Simulation summary

Ba3GeO5 [P-43m]
functional: DFT (PBEsol)
volume: 18.7 Å³/atom

InZrSc2 [P4/mmm]
functional: HSE06 hybrid DFT
volume: 23.2 Å³/atom

MnRuLaSi2 [F222]
functional: r2SCAN meta-GGA
density of states within about 0.4 eV of the Fermi level: 0.560 states/eV per atom
spin polarisation near the Fermi level: -4.45 %
largest spin moment on one atom: 3.485 μB
energy relative to the I-4m2 order: 35.33 meV/atom

NbS2 [Pa-3]
functional: DFT-LDA
density of states within about 0.4 eV of the Fermi level: 1.011 states/eV per atom

Al7CaSr2 [P-4m2]
functional: r2SCAN meta-GGA
remark: without LO-TO splitting
highest zone-center phonon frequency: 347 cm-1

Bi3Ba6N2 [I4/mmm], +2% uniaxial strain along [110]
functional: DFT (PBEsol)
computed band gap: 0.00 eV

HfS3 [P2_1/m], +1.5% uniaxial strain along [100]
functional: TASK
mean electron effective mass: 0.62 m_e

Li2HPS4 [P1]
functional: r2SCANh
computed smallest direct gap: 3.681 eV

Cu2AgAsTe4 [I-42m]
functional: PET-MAD-S 1.6 (machine-learned potential)
elastic constant C44: 22.54 GPa
Poisson's ratio (Hill average): 0.343
longitudinal speed of sound in a polycrystal: 3.436 km/s
transverse speed of sound in a polycrystal: 1.680 km/s
elastic Debye temperature: 184.7 K

rock-salt InN [Fm-3m]
functional: r2SCAN meta-GGA
elastic constant C44: 134.4 GPa
Poisson's ratio (Hill average): 0.254
longitudinal speed of sound in a polycrystal: 6.264 km/s
transverse speed of sound in a polycrystal: 3.597 km/s
elastic Debye temperature: 510.3 K
experiment: InN (P63mc): Debye temperature = 660 K (298 K)

MoLa4SbSe2 [P2/m]
functional: SevenNet-l3i5 (machine-learned potential)
lowest optical phonon at the zone centre (negative if imaginary): 18.32 cm⁻¹

FeAu2Ga [Fm-3m]
functional: DFT (PBEsol)
remark: not the ground state
formation energy: 0.06 eV/atom

NiCo2Zr2 [Immm]
functional: r2SCAN meta-GGA
volume: 14.9 Å³/atom

LiSb3O8 [P2_1/c]
functional: r2SCAN meta-GGA
mean distance from the Sb site to its first shell of neighbours: 1.991 Å

AuCeGe [P6_3mc]
functional: DFT-LDA
net magnetic moment: 0.32 μB/atom

β-SnCsBr3, +1.5% biaxial strain in the (001) plane
functional: DFT (PBEsol)
energy relative to the unstrained cell: 1.928 meV/atom
mean in-plane stress, positive in tension: 0.568 GPa